Simulation summary

1. Rb$_{2}$S$_{2}$ in P$\bar{6}$2m, selenium on the sulfur site ($\mathrm{Se_{S}}$), 4h site at (1/3, 2/3, 0.18), under growth conditions most favorable to the defect: r²SCAN+rVV10 with HSE06 band edges (remark: further charges may be stable) defect formation energy E^f for a mid-gap Fermi level 0.12 eV
2. defect chalcopyrite Ga$_{2}$ZnSe$_{4}$, nitrogen on the selenium site ($\mathrm{N_{Se}}$), growth conditions giving the lowest defect formation energy: r²SCAN with HSE06 band edges (remark: further charges may be stable) defect formation energy E^f for a mid-gap Fermi level 2.18 eV